According to r2SCAN meta-GGA, NaBiF6 in R-3 has a mass per unit volume of 4.58 g/cm3, a decomposition energy ΔEd (compound minus competing phases) of -79 meV/atom and an E_coh of 3.42 eV atom⁻¹.
According to r2SCAN meta-GGA, HgSi2O4 in R-3m, rhombohedral has a mass per unit volume of 4.20 g/cm3, a decomposition energy ΔEd (compound minus competing phases) of 56 meV/atom and an E_coh of 5.56 eV atom⁻¹.
According to r2SCAN+rVV10, Na2PbCl6 (sodium hexachloroplumbate) in P-31m, trigonal has a mass per unit volume of 3.37 g/cm3, a decomposition energy ΔEd (compound minus competing phases) of 63 meV/atom and an E_coh of 2.90 eV atom⁻¹.
According to r2SCAN+rVV10, Rb5K7Se6 in Amm2 has a mass per unit volume of 3.05 g/cm3, a decomposition energy ΔEd (compound minus competing phases) of 58 meV/atom and an E_coh of 2.73 eV atom⁻¹.